DFT results

rhombohedral Cu3Re2O10 in R-3m, #166 | r2SCAN+U | energy lowering from the trial's own spin structure to the most stable one found, whether collinear or non-collinear: 0.0 meV per magnetic atom | energy gain of noncollinear order at fixed geometry: 0.9 meV per magnetic atom | energy gain of noncollinear order over the lowest collinear state: 0.0 meV per magnetic atom | noncoplanar stabilization energy relative to the most stable coplanar or collinear spin configuration: 0.0 meV per magnetic atom | stabilisation of the most favourable collinear or non-collinear magnetic structure with respect to FM: 17 meV per magnetic atom | μ₀M (noncollinearity allowed): 0.05 T
trigonal Na4Mn3SiO7 in P3, #143 | r2SCAN+U | energy lowering from the trial's own spin structure to the most stable one found, whether collinear or non-collinear: 11.1 meV per magnetic atom | energy gain of noncollinear order at fixed geometry: 14.1 meV per magnetic atom | spin-spin angle θij of the nearest noncollinear pair: 120 ° | energy gain of noncollinear order over the lowest collinear state: 11.1 meV per magnetic atom | noncoplanar stabilization energy relative to the most stable coplanar or collinear spin configuration: 0.0 meV per magnetic atom | stabilisation of the most favourable collinear or non-collinear magnetic structure with respect to FM: 114 meV per magnetic atom
hexagonal CuFeSc2O5 in P-6m2, #187 | r2SCAN+U | energy lowering from the trial's own spin structure to the most stable one found, whether collinear or non-collinear: 16.5 meV per magnetic atom | energy gain of noncollinear order at fixed geometry: 21.7 meV per magnetic atom | spin-spin angle θij of the nearest noncollinear pair: 120 ° | energy gain of noncollinear order over the lowest collinear state: 16.5 meV per magnetic atom | noncoplanar stabilization energy relative to the most stable coplanar or collinear spin configuration: 0.0 meV per magnetic atom | stabilisation of the most favourable collinear or non-collinear magnetic structure with respect to FM: 253 meV per magnetic atom
orthorhombic Bi2Fe2O7 in Ima2, #46 | DFT (r2SCAN) | energy lowering from the trial's own spin structure to the most stable one found, whether collinear or non-collinear: 0.0 meV per magnetic atom | energy gain of noncollinear order at fixed geometry: 0.0 meV per magnetic atom | energy gain of noncollinear order over the lowest collinear state: 0.0 meV per magnetic atom | noncoplanar stabilization energy relative to the most stable coplanar or collinear spin configuration: 0.0 meV per magnetic atom | stabilisation of the most favourable collinear or non-collinear magnetic structure with respect to FM: 73 meV per magnetic atom | μ₀M (noncollinearity allowed): 0.00 T
Cu3MnRh4O9 in P-6m2 | r2SCAN+U | energy lowering from the trial's own spin structure to the most stable one found, whether collinear or non-collinear: 31.0 meV per magnetic atom | energy gain of noncollinear order at fixed geometry: 21.3 meV per magnetic atom | energy gain of noncollinear order over the lowest collinear state: 20.3 meV per magnetic atom
monoclinic Ti2TaO6 in C2/m, #12 | r2SCAN+U | energy lowering from the trial's own spin structure to the most stable one found, whether collinear or non-collinear: 0.0 meV per magnetic atom | energy gain of noncollinear order at fixed geometry: 0.0 meV per magnetic atom | energy gain of noncollinear order over the lowest collinear state: 0.0 meV per magnetic atom | noncoplanar stabilization energy relative to the most stable coplanar or collinear spin configuration: 0.0 meV per magnetic atom | stabilisation of the most favourable collinear or non-collinear magnetic structure with respect to FM: 2 meV per magnetic atom | μ₀M (noncollinearity allowed): 0.00 T
monoclinic Cu6Tc5O16 in C2, #5 | r2SCAN+U+rVV10 | energy lowering from the trial's own spin structure to the most stable one found, whether collinear or non-collinear: 0.0 meV per magnetic atom | energy gain of noncollinear order at fixed geometry: 0.0 meV per magnetic atom | energy gain of noncollinear order over the lowest collinear state: 0.0 meV per magnetic atom | noncoplanar stabilization energy relative to the most stable coplanar or collinear spin configuration: 0.0 meV per magnetic atom | μ₀M (noncollinearity allowed): 0.00 T | net magnetic moment per magnetic atom with unconstrained spin directions: 0.00 Bohr magnetons
Na3FeSc2Ir2O9 in R3m | DFT (r2SCAN) | energy lowering from the trial's own spin structure to the most stable one found, whether collinear or non-collinear: 16.0 meV per magnetic atom | energy gain of noncollinear order at fixed geometry: 25.7 meV per magnetic atom | spin-spin angle θij of the nearest noncollinear pair: 120 ° | energy gain of noncollinear order over the lowest collinear state: 16.0 meV per magnetic atom | noncoplanar stabilization energy relative to the most stable coplanar or collinear spin configuration: 0.0 meV per magnetic atom | stabilisation of the most favourable collinear or non-collinear magnetic structure with respect to FM: 350 meV per magnetic atom
cubic Sr2FeRuO6 in Fm-3m, #225 | DFT (r2SCAN) | energy lowering from the trial's own spin structure to the most stable one found, whether collinear or non-collinear: 22.8 meV per magnetic atom | energy gain of noncollinear order at fixed geometry: 0.0 meV per magnetic atom | energy gain of noncollinear order over the lowest collinear state: 0.0 meV per magnetic atom | noncoplanar stabilization energy relative to the most stable coplanar or collinear spin configuration: 0.0 meV per magnetic atom | stabilisation of the most favourable collinear or non-collinear magnetic structure with respect to FM: 115 meV per magnetic atom | μ₀M (noncollinearity allowed): 0.00 T
Ba3Fe6O6(AsO3)2(AsO4)2 in P-1 | r2SCAN+U | energy lowering from the trial's own spin structure to the most stable one found, whether collinear or non-collinear: 38.7 meV per magnetic atom | energy gain of noncollinear order at fixed geometry: 0.0 meV per magnetic atom | energy gain of noncollinear order over the lowest collinear state: 0.0 meV per magnetic atom | noncoplanar stabilization energy relative to the most stable coplanar or collinear spin configuration: 0.0 meV per magnetic atom | stabilisation of the most favourable collinear or non-collinear magnetic structure with respect to FM: 138 meV per magnetic atom | μ₀M (noncollinearity allowed): 0.00 T
hexagonal CaCuO2 in P6122, #178 | r2SCAN+U | energy lowering from the trial's own spin structure to the most stable one found, whether collinear or non-collinear: 10.8 meV per magnetic atom | energy gain of noncollinear order at fixed geometry: 6.6 meV per magnetic atom | spin-spin angle θij of the nearest noncollinear pair: 120 ° | energy gain of noncollinear order over the lowest collinear state: 6.2 meV per magnetic atom | noncoplanar stabilization energy relative to the most stable coplanar or collinear spin configuration: 0.0 meV per magnetic atom | stabilisation of the most favourable collinear or non-collinear magnetic structure with respect to FM: 133 meV per magnetic atom
LiCaCu3Ru3O12 in R-3 | r2SCAN+U | energy lowering from the trial's own spin structure to the most stable one found, whether collinear or non-collinear: 0.0 meV per magnetic atom | energy gain of noncollinear order at fixed geometry: 0.0 meV per magnetic atom | energy gain of noncollinear order over the lowest collinear state: 0.0 meV per magnetic atom | noncoplanar stabilization energy relative to the most stable coplanar or collinear spin configuration: 0.0 meV per magnetic atom | μ₀M (noncollinearity allowed): 0.34 T | net magnetic moment per magnetic atom with unconstrained spin directions: 0.99 Bohr magnetons
TaWO5 in C2/c | r2SCAN+U | energy lowering from the trial's own spin structure to the most stable one found, whether collinear or non-collinear: 0.0 meV per magnetic atom | energy gain of noncollinear order at fixed geometry: 0.0 meV per magnetic atom | energy gain of noncollinear order over the lowest collinear state: 0.0 meV per magnetic atom | noncoplanar stabilization energy relative to the most stable coplanar or collinear spin configuration: 0.0 meV per magnetic atom | stabilisation of the most favourable collinear or non-collinear magnetic structure with respect to FM: 6 meV per magnetic atom | μ₀M (noncollinearity allowed): 0.00 T
trigonal Fe6InRh5O18 in P-31m, #162 | r2SCAN+U | energy lowering from the trial's own spin structure to the most stable one found, whether collinear or non-collinear: 19.1 meV per magnetic atom | energy gain of noncollinear order at fixed geometry: 21.6 meV per magnetic atom | spin-spin angle θij of the nearest noncollinear pair: 120 ° | energy gain of noncollinear order over the lowest collinear state: 19.1 meV per magnetic atom | noncoplanar stabilization energy relative to the most stable coplanar or collinear spin configuration: 0.0 meV per magnetic atom | stabilisation of the most favourable collinear or non-collinear magnetic structure with respect to FM: 267 meV per magnetic atom
FeIn2O4(OH) in P3m1 | r2SCAN+rVV10 | energy lowering from the trial's own spin structure to the most stable one found, whether collinear or non-collinear: 11.5 meV per magnetic atom | energy gain of noncollinear order at fixed geometry: 19.7 meV per magnetic atom | spin-spin angle θij of the nearest noncollinear pair: 120 ° | energy gain of noncollinear order over the lowest collinear state: 11.5 meV per magnetic atom | noncoplanar stabilization energy relative to the most stable coplanar or collinear spin configuration: 0.0 meV per magnetic atom | stabilisation of the most favourable collinear or non-collinear magnetic structure with respect to FM: 288 meV per magnetic atom
cubic ZnMn3O4 in P-43m, #215 | r2SCAN+U | energy lowering from the trial's own spin structure to the most stable one found, whether collinear or non-collinear: 12.8 meV per magnetic atom | energy gain of noncollinear order at fixed geometry: 15.6 meV per magnetic atom | spin-spin angle θij of the nearest noncollinear pair: 120 ° | energy gain of noncollinear order over the lowest collinear state: 12.8 meV per magnetic atom | noncoplanar stabilization energy relative to the most stable coplanar or collinear spin configuration: 0.0 meV per magnetic atom | stabilisation of the most favourable collinear or non-collinear magnetic structure with respect to FM: 143 meV per magnetic atom
trigonal KBiIrO6 in P312, #149 | DFT (r2SCAN) | energy lowering from the trial's own spin structure to the most stable one found, whether collinear or non-collinear: 7.1 meV per magnetic atom | energy gain of noncollinear order at fixed geometry: 8.3 meV per magnetic atom | spin-spin angle θij of the nearest noncollinear pair: 120 ° | energy gain of noncollinear order over the lowest collinear state: 7.1 meV per magnetic atom | noncoplanar stabilization energy relative to the most stable coplanar or collinear spin configuration: 0.0 meV per magnetic atom | μ₀M (noncollinearity allowed): 0.00 T
triclinic LaTaTcO6 in P1, #1 | DFT (r2SCAN) | energy lowering from the trial's own spin structure to the most stable one found, whether collinear or non-collinear: 13.6 meV per magnetic atom | energy gain of noncollinear order at fixed geometry: 0.0 meV per magnetic atom | energy gain of noncollinear order over the lowest collinear state: 0.0 meV per magnetic atom | noncoplanar stabilization energy relative to the most stable coplanar or collinear spin configuration: 0.0 meV per magnetic atom | stabilisation of the most favourable collinear or non-collinear magnetic structure with respect to FM: 110 meV per magnetic atom | μ₀M (noncollinearity allowed): 0.00 T
hexagonal Cu3Mg4Fe3Sb2O15 in P-62m, #189 | r2SCAN+U | energy lowering from the trial's own spin structure to the most stable one found, whether collinear or non-collinear: 20.7 meV per magnetic atom | energy gain of noncollinear order at fixed geometry: 23.6 meV per magnetic atom | spin-spin angle θij of the nearest noncollinear pair: 120 ° | energy gain of noncollinear order over the lowest collinear state: 20.7 meV per magnetic atom | noncoplanar stabilization energy relative to the most stable coplanar or collinear spin configuration: 0.0 meV per magnetic atom | stabilisation of the most favourable collinear or non-collinear magnetic structure with respect to FM: 292 meV per magnetic atom
hexagonal SrCuO2 in P6/mmm, #191 | r2SCAN+U | energy lowering from the trial's own spin structure to the most stable one found, whether collinear or non-collinear: 6.4 meV per magnetic atom | energy gain of noncollinear order at fixed geometry: 7.8 meV per magnetic atom | spin-spin angle θij of the nearest noncollinear pair: 120 ° | energy gain of noncollinear order over the lowest collinear state: 6.4 meV per magnetic atom | noncoplanar stabilization energy relative to the most stable coplanar or collinear spin configuration: 0.0 meV per magnetic atom | stabilisation of the most favourable collinear or non-collinear magnetic structure with respect to FM: 106 meV per magnetic atom
rhombohedral Mo4TcO14 in R-3m, #166 | r2SCAN+U | energy lowering from the trial's own spin structure to the most stable one found, whether collinear or non-collinear: 10.8 meV per magnetic atom | energy gain of noncollinear order at fixed geometry: 0.0 meV per magnetic atom | spin-spin angle θij of the nearest noncollinear pair: 120 ° | energy gain of noncollinear order over the lowest collinear state: 10.8 meV per magnetic atom | noncoplanar stabilization energy relative to the most stable coplanar or collinear spin configuration: 0.0 meV per magnetic atom | stabilisation of the most favourable collinear or non-collinear magnetic structure with respect to FM: 141 meV per magnetic atom
cubic BiCuO3 in Fd-3m, #227 | r2SCAN+U | energy lowering from the trial's own spin structure to the most stable one found, whether collinear or non-collinear: 0.0 meV per magnetic atom | energy gain of noncollinear order at fixed geometry: 0.0 meV per magnetic atom | energy gain of noncollinear order over the lowest collinear state: 0.0 meV per magnetic atom | noncoplanar stabilization energy relative to the most stable coplanar or collinear spin configuration: 0.0 meV per magnetic atom | stabilisation of the most favourable collinear or non-collinear magnetic structure with respect to FM: 46 meV per magnetic atom | μ₀M (noncollinearity allowed): 0.00 T
MgFe2RuO6 in R3 | DFT (r2SCAN) | energy lowering from the trial's own spin structure to the most stable one found, whether collinear or non-collinear: 0.0 meV per magnetic atom | energy gain of noncollinear order at fixed geometry: 0.0 meV per magnetic atom | energy gain of noncollinear order over the lowest collinear state: 0.0 meV per magnetic atom | noncoplanar stabilization energy relative to the most stable coplanar or collinear spin configuration: 0.0 meV per magnetic atom | stabilisation of the most favourable collinear or non-collinear magnetic structure with respect to FM: 159 meV per magnetic atom | μ₀M (noncollinearity allowed): 0.23 T
trigonal cuprous ferrite in P3m1, #156 | r2SCAN+U | energy lowering from the trial's own spin structure to the most stable one found, whether collinear or non-collinear: 10.5 meV per magnetic atom | energy gain of noncollinear order at fixed geometry: 12.6 meV per magnetic atom | spin-spin angle θij of the nearest noncollinear pair: 120 ° | energy gain of noncollinear order over the lowest collinear state: 10.5 meV per magnetic atom | noncoplanar stabilization energy relative to the most stable coplanar or collinear spin configuration: 0.0 meV per magnetic atom | stabilisation of the most favourable collinear or non-collinear magnetic structure with respect to FM: 126 meV per magnetic atom
cubic bismuth ferrite in P213, #198 | r2SCAN+U | energy lowering from the trial's own spin structure to the most stable one found, whether collinear or non-collinear: 9.2 meV per magnetic atom | energy gain of noncollinear order at fixed geometry: 13.2 meV per magnetic atom | spin-spin angle θij of the nearest noncollinear pair: 120 ° | energy gain of noncollinear order over the lowest collinear state: 9.2 meV per magnetic atom | noncoplanar stabilization energy relative to the most stable coplanar or collinear spin configuration: 0.0 meV per magnetic atom | stabilisation of the most favourable collinear or non-collinear magnetic structure with respect to FM: 143 meV per magnetic atom
monoclinic wolframite-type copper tungstate in P2/c, #13 | r2SCAN+U | energy lowering from the trial's own spin structure to the most stable one found, whether collinear or non-collinear: 0.0 meV per magnetic atom | energy gain of noncollinear order at fixed geometry: 0.0 meV per magnetic atom | energy gain of noncollinear order over the lowest collinear state: 0.0 meV per magnetic atom | noncoplanar stabilization energy relative to the most stable coplanar or collinear spin configuration: 0.0 meV per magnetic atom | stabilisation of the most favourable collinear or non-collinear magnetic structure with respect to FM: 9 meV per magnetic atom | μ₀M (noncollinearity allowed): 0.00 T
trigonal LaTiRuO6 in P312, #149 | DFT (r2SCAN) | energy lowering from the trial's own spin structure to the most stable one found, whether collinear or non-collinear: 1.3 meV per magnetic atom | energy gain of noncollinear order at fixed geometry: 0.0 meV per magnetic atom | energy gain of noncollinear order over the lowest collinear state: 0.0 meV per magnetic atom | noncoplanar stabilization energy relative to the most stable coplanar or collinear spin configuration: 0.0 meV per magnetic atom | stabilisation of the most favourable collinear or non-collinear magnetic structure with respect to FM: 9 meV per magnetic atom | μ₀M (noncollinearity allowed): 0.00 T
cubic iron(III) iodide in Fd-3m, #227 | r2SCAN+U+rVV10 | energy lowering from the trial's own spin structure to the most stable one found, whether collinear or non-collinear: 0.0 meV per magnetic atom | energy gain of noncollinear order at fixed geometry: 1.8 meV per magnetic atom | energy gain of noncollinear order over the lowest collinear state: 0.0 meV per magnetic atom | noncoplanar stabilization energy relative to the most stable coplanar or collinear spin configuration: 0.0 meV per magnetic atom | stabilisation of the most favourable collinear or non-collinear magnetic structure with respect to FM: 110 meV per magnetic atom | μ₀M (noncollinearity allowed): 0.00 T
Mg4MnBi2Te2 in P3m1 | r2SCAN+rVV10 | energy lowering from the trial's own spin structure to the most stable one found, whether collinear or non-collinear: 10.1 meV per magnetic atom | energy gain of noncollinear order at fixed geometry: 8.0 meV per magnetic atom | spin-spin angle θij of the nearest noncollinear pair: 120 ° | energy gain of noncollinear order over the lowest collinear state: 7.8 meV per magnetic atom | noncoplanar stabilization energy relative to the most stable coplanar or collinear spin configuration: 0.0 meV per magnetic atom | stabilisation of the most favourable collinear or non-collinear magnetic structure with respect to FM: 87 meV per magnetic atom
LiMoO2 in R-3m | r2SCAN+U | energy lowering from the trial's own spin structure to the most stable one found, whether collinear or non-collinear: 0.0 meV per magnetic atom | energy gain of noncollinear order at fixed geometry: 13.9 meV per magnetic atom | energy gain of noncollinear order over the lowest collinear state: 0.0 meV per magnetic atom | noncoplanar stabilization energy relative to the most stable coplanar or collinear spin configuration: 0.0 meV per magnetic atom | stabilisation of the most favourable collinear or non-collinear magnetic structure with respect to FM: 228 meV per magnetic atom | μ₀M (noncollinearity allowed): 0.00 T
AgFe2OF5 in Pmma | r2SCAN+U | energy lowering from the trial's own spin structure to the most stable one found, whether collinear or non-collinear: 0.0 meV per magnetic atom | energy gain of noncollinear order at fixed geometry: 0.0 meV per magnetic atom | energy gain of noncollinear order over the lowest collinear state: 0.0 meV per magnetic atom | noncoplanar stabilization energy relative to the most stable coplanar or collinear spin configuration: 0.0 meV per magnetic atom | stabilisation of the most favourable collinear or non-collinear magnetic structure with respect to FM: 183 meV per magnetic atom | μ₀M (noncollinearity allowed): 0.00 T
Cu3FeO3 in Amm2 | r2SCAN+U | energy lowering from the trial's own spin structure to the most stable one found, whether collinear or non-collinear: 0.0 meV per magnetic atom | energy gain of noncollinear order at fixed geometry: 0.6 meV per magnetic atom | energy gain of noncollinear order over the lowest collinear state: 0.0 meV per magnetic atom | noncoplanar stabilization energy relative to the most stable coplanar or collinear spin configuration: 0.0 meV per magnetic atom | stabilisation of the most favourable collinear or non-collinear magnetic structure with respect to FM: 117 meV per magnetic atom | μ₀M (noncollinearity allowed): 0.00 T